GdPtIn$_{2}$ intermetallic (Cmcm, No. 63); r2SCAN; computed E$_{g}$ 0.00 eV
CoAs$_{2}$O$_{6}$ (P-31m, No. 162); r2SCAN+U; formation enthalpy -1.44 eV atom⁻¹
MnCoAl$_{2}$ intermetallic (P4/mmm, No. 123), (102) face; RPBE; DFT (RPBE) adsorption energy for H* -0.51 eV; DFT (RPBE) adsorption energy for S* -1.84 eV; RPBE adsorption energy difference E$_{ads}$(H) − E$_{ads}$(S) 1.33 eV
TlCu15Zn8Ge8S32 (P-4), carriers: holes; HSE06; smallest eigenvalue of the HSE06 hole effective mass tensor 2.38 m0; largest principal hole effective mass (HSE06) 4.62 m0; assured hole density-of-states effective mass (HSE06) 3.13 m0; hole Fermi surface complexity factor (HSE06) 1.2; assured HSE06 complexity factor for holes 0.8; minimum same-k energy spacing between the topmost valence band and the next near the valence band maximum in HSE06 0.59 eV
Ga$_{2}$Ge$_{2}$O$_{7}$ (P2$_{1}$/c, No. 14), (100) face; r2SCAN; surface energy per unit area 0.55 J/m^2
yttrium scandium oxide YScO$_{3}$ (Pnma, No. 62), (100) face; r2SCAN; surface energy per unit area 1.50 J/m^2
Ba4SnS5 (I4); r2SCAN+rVV10; mean atomic volume 31.3 Å³/atom
TiSn15Te16 (Im-3m); r2SCAN+rVV10 (remark: the magnetic order is undecided); net magnetic moment μ 0.06 μB/atom
Ag2CdSiS4 (Pmn21), Ni on Ag's site; r2SCAN, against HSE06's band edges; position of the defect's donor level below E$_{CBM}$ 1.32 eV; acceptor level position above E$_{v}$ 2.20 eV; trap depth of the deepest defect level, relative to the nearest band edge 0.88 eV; defect luminescence band maximum 1.09 eV; classical carrier capture barrier ΔE$_{b}$ 1.27 eV
Ni$_{7}$Ir$_{3}$ intermetallic (C2/m, No. 12); r2SCAN; maximum on-site magnetic moment 0.92 Bohr magnetons; magnetisation μ$_{0M}$ 0.79 T; Fermi-level spin polarization magnitude 56 %; min(E$_{non}$-FM) − E$_{FM}$ 20 meV per magnetic atom
L21 InZrAu$_{2}$, (111) face; r2SCAN; work function 4.64 eV
CsCl-type TlLa, (211) face; r2SCAN; surface energy per unit area 0.80 J/m^2
Y$_{3}$P$_{2}$Se (P-3m1, No. 164); r2SCAN+rVV10; G-modulus 61 GPa; elastic modulus 150 GPa
PbBe$_{16}$Ge$_{8}$Si$_{7}$P$_{32}$ (I-4, No. 82); r2SCANh; formation enthalpy -0.38 eV atom⁻¹
sodium lithium gold germanide NaLiAu$_{2}$Ge$_{2}$ (Pmn2$_{1}$, No. 31); r2SCAN; mean atomic volume 19.1 Å³/atom
KIn(CN)4 (I41/a); r2SCAN; crystal density 2.14 g/cm3; E$_{hull}$ (compound itself excluded from the hull) 366 meV/atom; cohesion energy 5.13 eV atom⁻¹
Ti$_{5}$Si$_{3}$C (P6$_{3}$/mcm, No. 193), (0001) face; r2SCAN; surface energy per unit area 2.24 J/m^2
Zr2IrCu (Pmc21), (102) surface; r2SCAN; ΔE_H* (r2SCAN) -0.812 eV
Sr$_{3}$OTe$_{2}$ (C2/c, No. 15), neutral Sr vacancy; r2SCAN; vacancy-induced Δμ$_{tot}$ 2 Bohr magnetons
spinel Cr$_{2}$CdO$_{4}$, neutral Cr vacancy, chromium-rich environment; r2SCAN; formation energy 6.28 eV
UAl$_{4}$ intermetallic (Imma, No. 74), interstitial N atom; r2SCAN; binding energy of an extra nitrogen atom to the host lattice 1.08 eV; volume occupied by a single inserted N atom 5.1 Å^3; change in total magnetization of the cell upon insertion of one N atom 0.08 Bohr magnetons
TlI (Cmcm); optB86b-vdW; crystal density 7.12 g/cm3; E$_{hull}$ (compound itself excluded from the hull) -152 meV/atom; vs measured: density 7.1 g/cm³ (298 K)
Sr2RhCu (R3m), (0001) surface; RPA, on RPBE's structures; RPA adsorption energy of CO -0.30 eV
FeVTe2 (P21/c); r2SCAN+rVV10; formation enthalpy -0.36 eV atom⁻¹
YZrBi intermetallic (I4/mmm, No. 139); PBEsol; net magnetic moment μ 0.00 μB/atom
zinc cobalt oxide Zn$_{2}$Co$_{3}$O$_{8}$ (P6$_{3}$mc, No. 186); r2SCAN+U; mean atomic volume 9.8 Å³/atom
thorium manganese silicide ThMn$_{2}$Si$_{2}$ (I4/mmm, No. 139), (112) face; r2SCAN; work function 4.06 eV
SnNiTeO$_{6}$ (P-31c, No. 163); r2SCAN+U; mass of O$_{2}$ liberated in step 1 per unit mass of starting material 3.4 %
potassium calcium niobium oxide KCaNb$_{2}$O$_{6}$ (Cmmm, No. 65); r2SCAN+rVV10; bulk modulus K 176 GPa
high-temperature Ru$_{2}$Ge$_{3}$, interstitial Co atom; r2SCAN; binding energy of an extra cobalt atom to the host lattice -1.67 eV; volume occupied by a single inserted Co atom 10.7 Å^3; change in total magnetization of the cell upon insertion of one Co atom 1 Bohr magnetons
CrIr3 (Pm-3m), (211) surface; r2SCAN; surface energy per unit area 3.07 J/m^2
Zn$_{3}$P$_{2}$S$_{8}$ (I-4m2, No. 119); r2SCAN; crystal density 2.90 g/cm3; E$_{hull}$ (compound itself excluded from the hull) 115 meV/atom; cohesion energy 3.15 eV atom⁻¹